Simulation summary

Cr1 O6 Ti1 V1 (No. 102), double counting: following, bands: r2scan, kelvin: 600, wavelength: 633 | r²SCAN+DMFT at 600 K with no U on the anions | energy gap of the paramagnetic state in the DFT+DMFT calculation of optical properties 1.2 eV | 633 nm optical reflectivity within DMFT 26 % | DMFT absorption coefficient at 633 nm 15.6 per μm | photon energy at α = 5 × 10⁴ cm⁻¹ for an insulator in DMFT 1.5 eV | fraction of incident solar energy absorbed by the 200 nm insulating layer in DMFT 61 %
Ag2 S3 Si1 (No. 44) | r²SCAN+rVV10 | cell volume per atom 20.7 Å³ per atom